- Si2GeSn (R-3m): MS-B86bl density of states within about 0.4 eV of the Fermi energy 0.036 states/eV per atom
- Zr5Zn2Sn (Fmmm), neutral Sn vacancy, 32-atom cell: HISS density of states within about 0.4 eV of the Fermi energy 0.934 states/eV per atom
- Ti2Pd3(0 1 0) surface (Cmcm), 4.7 Å film: r2SCAN E_surf 1.65 J/m²
- MoPt2SiGe2 (Pmc21): PBEsol (remark: without LO-TO splitting) highest optical phonon frequency at Γ 392 cm⁻¹